NbAlO4 (P2/c), substitutional Mg on the Al site (MgAl), 1/8 substitution
functional: r2SCAN meta-GGA
lattice constant a: 4.552 Å
lattice constant b: 5.489 Å
lattice constant c: 4.892 Å
mean distance from the doped site to its 6 nearest neighbours: 2.042 Å
change in volume per atom: 1.505 %

NiAs-type ScTe
functional: r2SCAN meta-GGA
lattice constant a: 4.160 Å
lattice constant c: 6.884 Å
measured: a = 4.12, c = 6.748 Å (NiAs type)